We ran r2SCAN on a Ga atom (neighbours O at 1.88, 1.91 and 1.97 Å; nearest metal Ga at 2.81 Å; 1.73 Å from the defect) with the most spin in its sphere at an O vacancy (charge +1; the missing O was bonded to 3 Ga; nearest metals Ga at 1.7 Å, Ga at 2.3 Å, Ga at 3.1 Å, Ga at 3.3 Å and Ga at 3.6 Å) in amorphous Ga2O3 (remark: not checked against measurements; a learned potential made the glass; this method's Ga and In couplings were 30 to 70% too small in two measured radicals; the isotropic part lacks core polarization; this form is never the stable one in HSE06) and found that its isotropic ⁶⁹Ga hyperfine coupling is 4111 MHz, its principal ⁶⁹Ga hyperfine value (smallest in size) is 4027 MHz, its principal ⁶⁹Ga hyperfine value (middle in size) is 4028 MHz and its principal ⁶⁹Ga hyperfine value (largest in size) is 4279 MHz. When a Ga atom (neighbours O at 1.83, 1.87 and 1.88 Å; H at 1.66 Å; nearest metal Ga at 2.95 Å; 1.66 Å from the defect) at an O vacancy holding one H (charge 0; as H on metal; the missing O was bonded to 1 In, 1 Ga and 2 Zn; nearest metals Ga at 1.9 Å, Zn at 2.0 Å, In at 2.2 Å, Zn at 2.7 Å and Ga at 3.5 Å) in a-InGaZnO₄ at a low density of 5.53 g/cm³ is calculated with r2SCAN (remark: not checked against measurements; a learned potential made the glass; it may ionize in a larger cell; this method's Ga and In couplings were 30 to 70% too small in two measured radicals; the isotropic part lacks core polarization; this form is never the stable one in HSE06), the isotropic ⁶⁹Ga hyperfine coupling is 122 MHz, the principal ⁶⁹Ga hyperfine value (smallest in size) is 116 MHz, the principal ⁶⁹Ga hyperfine value (middle in size) is 116 MHz and the principal ⁶⁹Ga hyperfine value (largest in size) is 133 MHz.